Computed values

inverse perovskite lithium strontium hydride, element: H, temperature: 600, vacancies: 2 by PET-MAD, by classical dynamics => log10 of H's tracer diffusion coefficient (or its upper limit) at 600 K with 2% of its sites empty, in dynamics under a universal potential -6.30 cm²/s, log10 of H's ionic conductivity (or its upper limit) at 600 K with 2% of its sites empty, in dynamics under a universal potential -1.02 S/cm, activation energy of H's diffusion with 2% of its sites empty, in dynamics under a universal potential 0.33 eV